Simulation summary

## CuGePTe [R3m, no. 160]
DFT-PBEsol results
lowest zone-centre optic mode frequency (negative when imaginary): 50.44 1/cm